B1 YS(001), 11.1 Å film by PBE+SOC => density of states within about 0.2 eV of the Fermi energy 0.519 states/eV per atom
monoclinic iron chromium silicide (FeCrSi2) in P21, (001) facet, 13.5 Å film by DFT (PBEsol) => density of states within about 0.2 eV of the Fermi energy 0.788 states/eV per atom, spin polarisation of the electronic states near the Fermi level -1.72 %, largest atomic spin magnetic moment 1.716 μB
hexagonal Hf-Zr compound HfZr(11-20) in P-6m2, 4.8 Å film by DFT (PBEsol) => density of states within about 0.2 eV of the Fermi energy 1.304 states/eV per atom
monoclinic MoW3STe7 in Pm, 2D slab, 2 layers by DFT (PBEsol) => density of states within about 0.2 eV of the Fermi energy 0.261 states/eV per atom
monoclinic titanium tin selenide (TiSn2Se6) in C2/m, 2D slab, 2 layers by PBE+D3(BJ) => density of states within about 0.2 eV of the Fermi energy 0.241 states/eV per atom
tetragonal Ti-Mo compound TiMo4(110) in I4/m, 5.0 Å film by DFT (PBE) => density of states within about 0.2 eV of the Fermi energy 0.965 states/eV per atom
AlCu in R-3m, (11-20) surface, 9.6 Å film by DFT (LDA) => density of states within about 0.2 eV of the Fermi energy 0.383 states/eV per atom
hexagonal zirconium nitride (ZrN) in P63/mmc, (10-10) facet, 5.5 Å film by WC => density of states within about 0.2 eV of the Fermi energy 0.379 states/eV per atom
TiWRh2 in P4/mmm by DFT (PBE) => density of states within about 0.2 eV of the Fermi energy 0.897 states/eV per atom, average Fermi velocity 3.834 10⁵ m/s
HfTaS2Se2 in P2/m, sheet, 1 layer by DFT (LDA) => density of states within about 0.2 eV of the Fermi energy 0.367 states/eV per atom
Pt2Pd3 in Immm by DFT (PBEsol) => density of states within about 0.2 eV of the Fermi energy 2.001 states/eV per atom
B2 MgAu in Pm-3m, (110) surface, 4.6 Å film by DFT (PBE) (remark: doubtful) => density of states within about 0.2 eV of the Fermi energy 0.438 states/eV per atom